With HSE12, we obtain for Zn substituting for Ga (next to 1 In, 2 S and 1 Se) in a sheet of In3Ga3SSe5 (1 in 9) (remark: doubtful) an electron affinity of 5.29 eV.
With rev-vdW-DF2, we obtain for a free-standing 2D crystal of AlGaSe3 an electron affinity of 4.54 eV.
With TPSS, we obtain for the (010) surface of IrSbP [P21/c] (12.3 Å film) an electron affinity of 4.66 eV.
Calculations on InScYN3(010) surface [No. 59] (11.8 Å slab) with HISS yield an electron affinity of 1.79 eV.
With DFT (PBEsol), we obtain for fluorite cerium(IV) oxide(111) surface (6.2 Å slab) an electron affinity of 4.34 eV. Experimentally, CeO2 (Fm-3m) has an electron affinity of 4 eV (from conduction band minimum versus vacuum).
With HSEsol, we obtain for a sheet of WMo4Se10 [Cm] (1 layer) an electron affinity of 3.82 eV.
With HSE06 hybrid DFT, we obtain for the (010) surface of Ca2MgWO6 [P21/c] (8.3 Å film) an electron affinity of 2.88 eV.
With HSE06 hybrid DFT, we obtain for a (110)-cut slab of LaCN2F (ca. 13 Å thick, in the ordered crystal's own setting, outermost F sites occupied by Cl) an electron affinity of 2.82 eV.
With MS2, we obtain for a (0001)-cut slab of germanium(IV) nitride (Ge3N4) (around 8 Å in thickness) an electron affinity of 5.13 eV.
Calculations on Rb2GeClBr3(100) surface [No. 71] (10.3 Å slab) with PBEsol+D3(BJ) yield an electron affinity of 3.12 eV.
Calculations on a free-standing 2D crystal of MoCu2Se4 [No. 111] (1L nanosheet) with rev-vdW-DF2 yield an electron affinity of 4.42 eV.
Calculations on the (100) surface of In5P2As3 [C2] (4.7 Å film) with HISS yield an electron affinity of 4.19 eV.
Calculations on SnBaS3(001) surface [No. 62] (7.3 Å slab) with r2SCAN meta-GGA yield an electron affinity of 3.43 eV.
Calculations on Cd3Mg2Se2Te3(010) surface [No. 44] (4.5 Å slab) with DFT (PBEsol) yield an electron affinity of 3.70 eV.
Calculations on Ga4NP2As(11-20) surface [No. 156] (5.6 Å slab) with r2SCAN+D3(BJ)+SOC yield an electron affinity of 4.31 eV.
With DFT-LDA, we obtain for Al2GaAs2Sb(010) surface [No. 44] (6.2 Å slab) an electron affinity of 4.82 eV.
Calculations on the (010) surface of FeSeS [P21/c] (8.3 Å film) with DFT (PBEsol) yield an electron affinity of 4.59 eV.
With DFT (PBEsol), we obtain for the (010) surface of Ag2TlAsS4 [I222] (16.9 Å film) (remark: doubtful: the cells may differ in a second way, such as a distortion that only some of them made, so their differences needn't come from the stated change) an electron affinity of 4.54 eV.
With HSE06 hybrid DFT, we obtain for Pb5S3Se2(100) surface [No. 12] (12.2 Å slab) an electron affinity of 3.76 eV.
Calculations on delafossite copper(I) aluminate(11-20) surface [No. 166] (8.5 Å slab) with r2SCAN+D3(BJ) yield an electron affinity of 2.72 eV.
Calculations on the (10-11) surface of WN2 [P6422] (11.9 Å film) with HSE06 hybrid DFT yield an electron affinity of 4.60 eV.
With r2SCAN meta-GGA, we obtain for PbCaBa(101) surface [No. 129] (17.8 Å slab) an electron affinity of 3.74 eV.
With PBEsol+D3(BJ), we obtain for a free-standing 2D crystal of CdSbO2F [No. 11] (2 monolayers) an electron affinity of 4.15 eV.
With HSE06 hybrid DFT, we obtain for Zn6Se5Te(10-10) surface [No. 157] (6.0 Å slab) an electron affinity of 3.15 eV.
Calculations on the (001) surface of CaTiF6 [Fm-3m] (16.5 Å film) with HISS yield an electron affinity of 3.99 eV.
With r2SCAN meta-GGA, we obtain for a free-standing 2D crystal of NiSn2F6 [No. 147] (2 monolayers) an electron affinity of 3.98 eV.
With DFT (PBEsol), we obtain for the (010) surface of InBiS2 [C2/m] (5.6 Å film) an electron affinity of 4.60 eV.
Calculations on the (100) surface of α-TeO2 [P41212] (7.3 Å film) with HSE03 yield an electron affinity of 2.42 eV.
With r2SCAN+D3(BJ), we obtain for a free-standing 2D crystal of Sb4STe5 [No. 12] (2 monolayers) an electron affinity of 4.30 eV.
With HSE06 hybrid DFT, we obtain for Cl substituting for I (next to 2 Mg and 1 Sr) in a sheet of SrMg2I6 (1 in 18) an electron affinity of 2.62 eV.
With r2SCAN meta-GGA, we obtain for MoCaBa2O6(010) surface [No. 12] (5.9 Å slab) (remark: doubtful) an electron affinity of 2.01 eV.
With r2SCAN meta-GGA, we obtain for a (101)-cut slab of PtTe (around 14 Å in thickness) an electron affinity of 4.84 eV.